First-principles data

Sr2MgRh4As3 (strontium magnesium rhodium arsenide) (space group C222), gold substitutional on rhodium (Au_Rh) (site 2 of 3), 1 in 12
functional: rev-vdW-DF2
remark: doubtful: it includes the strain energy of another functional's geometry
substitutional energy: 0.85 eV

S3SeZn4 (space group P63mc), tellurium substitutional on selenium (Te_Se), 1 in 6
functional: DFT-LDA
remark: doubtful: it includes the strain energy of another functional's geometry
substitutional energy: 0.95 eV

Li2NbO3 (lithium niobium oxide) (space group C2/m), magnesium substitutional on lithium (Mg_Li) (site 3 of 3), 1 in 12
functional: DFT (PBEsol)
substitutional energy: 0.00 eV

As4Cd2Ge (space group Pnma), lead substitutional on cadmium (Pb_Cd), 1 in 8
functional: HSE06 hybrid DFT
remark: doubtful: it includes the strain energy of another functional's geometry
substitutional energy: 0.92 eV

W2NiB2 (tungsten nickel boride) (space group Immm), aluminum substitutional on boron (Al_B), 1 in 14
functional: r2SCAN meta-GGA
substitutional energy: 2.42 eV

ScAgV2O7 (scandium silver vanadium oxide) (space group C2), tungsten substitutional on vanadium (W_V), 1 in 6
functional: HSE06 hybrid DFT
substitutional energy: 1.86 eV

2H-S2W, lead substitutional on tungsten (Pb_W), 1 in 8
functional: r2SCAN+rVV10
substitutional energy: 6.89 eV

AsTe2Y3 (space group P-3m1), zirconium substitutional on yttrium (Zr_Y) (next to 3 As and 3 Te), 1 in 12
functional: DFT (PBEsol)
substitutional energy: 1.42 eV